Computed values

Crystal	Space group	Case	Functional	Remark	E_b of interstitial O to the vacancy (no ZPE, E_b > 0 for attraction) [eV]	Zero-point-corrected vacancy binding energy E_bind of interstitial O (ZPE from r2SCAN, positive when binding is favorable) [eV]
TiN	No. 225	V_N–O complex, O adjacent to 6 Ti	r2SCAN+rVV10 on rescaled r2SCAN geometries	not checked against measurements	6.76	6.82
Ti5Si3	No. 193	V_Si–O complex, O adjacent to 3 Ti	PBEsol on rescaled r2SCAN geometries	not checked against measurements; a site further from the vacancy may bind it more	-0.82	-0.81
AlSc	No. 221	V_Al–O complex, O coordinated by 1 Al and 4 Sc	RPBE on rescaled r2SCAN geometries	not checked against measurements	0.63	0.62
Ru	P63/mmc	O trapped at a vacancy, O next to 3 Ru	PBEsol on rescaled r2SCAN geometries	not checked against measurements	2.75	2.79